Q: What does r2SCAN give for vacancy-mediated chromium diffusion in TiAl3 (titanium trialuminide) in #139 (from substitutional Cr on the Al sublattice plus an Al vacancy, the most stable pair having Cr on an Ti site) (remark: not checked against measurements; an upper bound; activation energies built on it missed their lab check)?
A: The migration barrier within the (001) plane is 1.21 eV, the upper bound on the 3D migration barrier is 1.64 eV and the highest saddle-point energy for solute jumps, relative to the most stable solute–vacancy pair is 0.92 eV.

Q: What does PBEsol on r²SCAN geometries give for Pt migration by the vacancy mechanism in NbC in Fm-3m (on Nb's site, paired with a vacancy of Nb) (remark: not checked against measurements; the ideal crystal is unstable in this method; activation energies built on it missed their lab check)?
A: The migration barrier in all three dimensions is 3.76 eV and the highest saddle-point energy for solute jumps, relative to the most stable solute–vacancy pair is 3.76 eV.

Task: estimate the optB86b-vdW on r²SCAN geometries result for vacancy-mediated zinc diffusion in Ni2Al3 intermetallic in #164 (substituting for Ni, as a complex with a vacant Ni site) (remark: not checked against measurements; an upper bound; activation energies built on it missed their lab check).
Answer: migration barrier within the (001) plane 2.72 eV, upper bound on the 3D migration barrier 2.76 eV and highest saddle-point energy for solute jumps, relative to the most stable solute–vacancy pair 1.46 eV

Task: estimate the r2SCAN result for diffusion of the interstitial B along the (114)[1-10] symmetric tilt grain boundary in C11b MoSi2 (remark: not checked against measurements; a path might leave an antisite behind).
Answer: E_m along [1-10] 1.64 eV, lowest-direction migration energy relative to bulk -0.52 eV and migration barrier in the easiest direction minus the bulk's, plus the segregation energy -1.87 eV

Q: What does HSE06 give for Zn(i) diffusion in C-type yttrium oxide (path: the lowest for long-range travel, charge +2) (remark: not checked against measurements)?
A: The migration energy is 0.85 eV, the migration volume ΔV_m = ∂E_m/∂P is -3.2 Å3, the lowest slope of migration energy vs. tensile biaxial strain in the (001) plane among hop orientations is -9 meV/%, the biaxial strain sensitivity of the activation energy for migration, (001) plane, tension positive, signed maximum over orientations is 61 meV/%, the minimum strain derivative of the migration barrier over orientations, uniaxial stress along [110] (tensile strain positive) is -38 meV/% and the upper limit over orientations of the slope of hopping barrier versus tensile strain, uniaxial loading along [110] is 78 meV/%.

Task: estimate the optB86b-vdW on r²SCAN geometries result for Na(i) diffusion in TaB2 (tantalum diboride) in #191 (remark: not checked against measurements).
Answer: migration barrier within the (001) plane 1.31 eV, migration barrier in all three dimensions 1.95 eV, solution energy at the highest saddle point, relative to bulk Na 12.69 eV, ΔE (true interstitial − most stable form, on a host atom's site) 1.12 eV and migration barrier for purely interstitial diffusion, without occupying a host lattice site 0.19 eV

Task: estimate the RPBE on r²SCAN geometries result for vacancy-mediated gold diffusion in MoN (molybdenum mononitride) in #62 (on the Mo site, paired with a V_Mo, axes b < c < a) (remark: not checked against measurements; the perfect host can distort, which makes this less sure; a structure wasn't relaxed in its final electronic state; activation energies built on it missed their lab check).
Answer: E_m along [010] 3.26 eV, upper bound on the migration barrier within the (001) plane 3.41 eV, upper bound on the 3D migration barrier 3.48 eV and highest saddle-point energy for solute jumps, relative to the most stable solute–vacancy pair 3.26 eV

Task: estimate the r2SCAN result for Ir migration by the interstitial mechanism in Ta2AlC in P63/mmc (remark: not checked against measurements).
Answer: migration barrier within the (001) plane 0.50 eV, upper bound on the 3D migration barrier 10.25 eV and solution energy at the highest saddle point, relative to bulk Ir 0.92 eV

Q: What does PBEsol on r²SCAN geometries give for vacancy-mediated gallium diffusion in NbN (niobium nitride) in #187 (substituting for N, as a complex with a vacant N site) (remark: not checked against measurements; activation energies built on it missed their lab check)?
A: The migration barrier within the (001) plane is 3.14 eV, the upper bound on the 3D migration barrier is 5.64 eV and the highest saddle-point energy for solute jumps, relative to the most stable solute–vacancy pair is 1.77 eV.

Q: What does r2SCAN give for vacancy-mediated osmium diffusion in HfB2 (hafnium diboride) in #191 (substituting for Hf, as a complex with a vacant Hf site) (remark: not checked against measurements; an upper bound; activation energies built on it missed their lab check)?
A: The migration barrier within the (001) plane is 5.59 eV, the upper bound on the 3D migration barrier is 8.88 eV and the highest saddle-point energy for solute jumps, relative to the most stable solute–vacancy pair is 4.31 eV.

Task: estimate the PBEsol on r²SCAN geometries result for vacancy-mediated potassium diffusion in Mo2C (dimolybdenum carbide) in #60 (on the Mo site, paired with a V_Mo, axes a < c < b) (remark: not checked against measurements; activation energies built on it missed their lab check).
Answer: E_m along [20-1] 4.75 eV, upper bound on the 3D migration barrier 4.85 eV and highest saddle-point energy for solute jumps, relative to the most stable solute–vacancy pair 3.83 eV

Task: estimate the PBEsol on r²SCAN geometries result for Rh(i) diffusion in ZrN (zirconium nitride) in #225 (remark: not checked against measurements).
Answer: migration barrier in all three dimensions 0.39 eV, solution energy at the highest saddle point, relative to bulk Rh 8.50 eV, ΔE (true interstitial − most stable form, on a host atom's site) 0.25 eV and migration barrier for purely interstitial diffusion, without occupying a host lattice site 0.14 eV

Task: estimate the optB86b-vdW on r²SCAN geometries result for vacancy-mediated molybdenum diffusion in OsAl intermetallic in #221 (substituting for Al, as a complex with a vacant Al site) (remark: not checked against measurements; activation energies built on it missed their lab check).
Answer: migration barrier in all three dimensions 4.77 eV and highest saddle-point energy for solute jumps, relative to the most stable solute–vacancy pair 4.77 eV

Q: What does PBEsol on r²SCAN geometries give for Nb migration by the vacancy mechanism in Re in P63/mmc (on Re's site, paired with a vacancy of Re) (remark: not checked against measurements)?
A: The migration barrier within the (001) plane is 1.76 eV, the upper bound on the 3D migration barrier is 1.93 eV, the highest saddle-point energy for solute jumps, relative to the most stable solute–vacancy pair is 0.35 eV and the binding energy of the solute–vacancy pair (positive values mean binding) is 0.34 eV.

Task: estimate the PBEsol result for Mn(i) diffusion in ZB gallium arsenide (path: the lowest for long-range travel, charge +1).
Answer: migration energy 0.33 eV

Q: What does PBEsol on r²SCAN geometries give for Ir(i) diffusion in Ni3Si (trinickel silicide) in #221 (remark: not checked against measurements)?
A: The migration barrier within the (100) plane is 1.38 eV, the migration barrier in all three dimensions is 1.46 eV and the solution energy at the highest saddle point, relative to bulk Ir is 5.40 eV.